{"formula": "tetragonal (P42/nmc) ZrO2 with Ba on 6.25% of the cation sites and compensating vacancies on 3.12% of the O sites", "case": "stress-free, one quasi-random Zr30Ba2O62 cell", "xc": "DFT-r2SCAN", "remark": "the same calculation in r2SCAN+rVV10 missed its lab check; the tetragonal cell is distorted, and is tetragonal only on average", "energy referenced to the polar Pca21 structure [meV per formula unit]": -8.6}
{"formula": "non-polar orthorhombic HfO2 (space group Pbcn) with substitutional tantalum at 12.5% of cation sites and charge-compensating vacancies at 3.12% of cation sites", "case": "unstressed, disorder represented by a single Hf27Ta4O64 quasirandom cell", "xc": "HSE06 on r2SCAN+rVV10 geometries", "remark": "not checked against measurements", "energy referenced to the polar Pca21 structure [meV per formula unit]": -34.3}